Q: What does LDA give for the yttrium gallium indium nitride YGaIn4N6 in P-3m1 (remark: doubtful: it includes the strain energy of another functional's geometry)?
A: The energy of mixing from YIn2N3 and GaIn2N3 in the P-3m1 structure is 24.46 meV/atom.